| compound | symmetry | system | method | remark | result | experiment |
|---|---|---|---|---|---|---|
| Gd2S3-type O₃Y₂ | Pnma, #62 | (001) facet, 6.4 Å slab | HSEsol | - | computed electronic band gap 4.92 eV | bulk O3Y2 (cubic, Ia-3): band gap 5.6 eV |
| Co₂IrSc₄ | R-3m, #166 | Zn on the Co site (Zn_Co), 1/8 substitution | HSE06 | - | ΔE_sub -1.01 eV | - |
| B₃SnTa₄ | P6₃/mmc, #194 | neutral B vacancy (V_B) (site 2 of 2), 48-atom supercell | HSE06 | - | DOS near E_F (about ±0.4 eV) 0.234 states/eV per atom | - |
| Pb₆SSe₂Te₃ | Pmm2, #25 | - | r²SCAN | - | computed electronic band gap 0.69 eV | - |
| Mg₃Rh₂Y₃Zn | P-62m, #189 | (10-10) facet, 19.2 Å slab | PBEsol | - | surface energy σ 1.26 J m⁻² | - |
| Hf₂Se₁₀Sn₂Zr | P-3m1, #164 | neutral Se antisite on the Sn site (Se_Sn), 45-atom supercell | HSE06+D3(BJ) | - | computed largest gap near E_F 1.156 eV; computed electronic gap between occupied and empty levels 1.156 eV | - |
| Ga₃InSe₄Te₂ | Cm, #8 | S on the Te site (S_Te) (next to 3 Ga), 8.33% S doping | HSE06 | - | computed largest gap near E_F 1.454 eV; computed electronic gap between occupied and empty levels 1.454 eV | - |
| güggenite (Cu₂MgO₃) | - | Na on the Cu site (Na_Cu), 12.5% Na doping | LDA+U | - | DOS near E_F (about ±0.4 eV) 0.337 states/eV per atom | - |
| Nb₂Si₂Ta | P4/mbm, #127 | - | PBEsol | - | formation energy per atom -0.70 eV atom⁻¹ | - |
| AsB₅P₂Sb₂ | Imm2, #44 | (010) facet, 5.1 Å slab | PBEsol | - | WF 5.30 eV | - |
| Al₃Pt₂Rh | P4/mmm, #123 | (110) facet, 6.2 Å slab | r2SCAN+SOC | - | DOS near E_F (about ±0.2 eV) 0.430 states/eV per atom | - |
| Ca₂S₆SnZr | P2₁/c, #14 | - | PBE0@PBE | - | computed E_g^dir 2.270 eV | - |
| La₃O₃Sb | P-1, #2 | Ge on the Sb site (Ge_Sb), 1/4 substitution | PBEsol | doubtful | ΔE_sub 1.28 eV | - |
| Ge₂InYb₂ | P4/mbm, #127 | Al on the In site (Al_In), 1/6 substitution | HSE06 | - | DOS near E_F (about ±0.4 eV) 0.401 states/eV per atom | - |
| Ru₆SbTi₅ | Immm, #71 | - | r2SCAN+SOC | - | DOS near E_F (about ±0.4 eV) 0.573 states/eV per atom | - |
| FeCo2Pt3Ni2 | P4mm | (110) surface, 7.6 Å film | r²SCAN | - | surface energy σ 2.21 J m⁻² | - |
| LaZn2As2 | P-3m1 | (11-20) surface, 8.5 Å film | HSEsol | doubtful: it includes the strain energy of another functional's geometry | surface energy σ 0.89 J m⁻² | - |
| Pb₈SSeTe₆ | P-1, #2 | - | r²SCAN | doubtful: the result may have an error that comes from the set-up or the analysis | reciprocal of the direction-averaged inverse hole effective mass 0.134 m_0 | - |
| As₂BiY₃ | P-3m1, #164 | (10-10) facet, 10.7 Å slab | PBEsol | - | WF 3.82 eV | - |
| Pd₄Pt₄Zn | I4/mmm, #139 | - | PBEsol+DMFT | - | max. long-lived d moment (PM state) 0.068 μ_B; maximum short-time (τ = 0) d-shell moment 0.730 μ_B; quasiparticle mass renormalization 1.051 | - |
| S₅Se₃VW₃ | P3m1, #156 | - | r2SCAN+D3(BJ) | - | DOS near E_F (about ±0.4 eV) 0.110 states/eV per atom; spin polarisation in the vicinity of the Fermi level -38.94 %; largest on-site spin moment 0.963 μ_B | - |
| Pt₂Se₁₀Sn₂Ta | P-3m1, #164 | neutral Sn antisite on the Pt site (Sn_Pt), 45-atom host supercell, chemical potentials taken from the elemental phases | r2SCAN+D3(BJ)-ATM | - | formation energy E_f -0.11 eV | - |
| Sc4As2SeS | P2/m | neutral Sc vacancy (next to 3 As, 2 S and 1 Se), 32-atom cell, from the pure elements | PET-OMAD-S (machine-learned potential) | - | formation energy E_f 2.83 eV | - |
| AlSCl | P3m1 | sheet, 1 layer | rev-vdW-DF2 | doubtful | EA 4.35 eV | - |
| CrIr₅ | Amm2, #38 | (110) facet, 6.9 Å slab | r²SCAN | doubtful | WF 5.01 eV | - |
| AgRu₅Y₆ | Immm, #71 | (001) facet, 21.5 Å slab | HSE06 | - | DOS near E_F (about ±0.2 eV) 0.440 states/eV per atom | - |
| Cu₂GeHgS₂Se₂ | Fmm2, #42 | (110) facet, 14.0 Å slab | PET-MAD-S 1.6+D3(BJ) (machine-learned potential) | - | surface energy σ 0.78 J m⁻² | - |
| AuCuGa₂O₄ | P-6m2, #187 | (11-20) facet, 4.5 Å slab | HSE06 | - | valence band maximum below the vacuum level 5.26 eV | - |
| orthorhombic N₂SiZn | Pna2₁, #33 | Ni on the Si site (Ni_Si), 1/8 substitution | PBEsol | - | net magnetic moment of the simulation cell (spin only) 2 μ_B; largest on-site spin moment 1.053 μ_B | - |
| Al₂MgZn₂ | I4/mmm, #139 | (100) facet, 7.7 Å slab | HSEsol | doubtful | WF 4.11 eV | - |
| KZrSe2F | P21/m | S substituting for Se (5-fold site), 1 in 16 | r²SCAN | - | ΔE_sub -0.33 eV | - |
| AlGe₂LaTi | I-4m2, #119 | (100) facet, 4.1 Å slab | PBEsol+DMFT | - | computed electronic band gap 0.00 eV | - |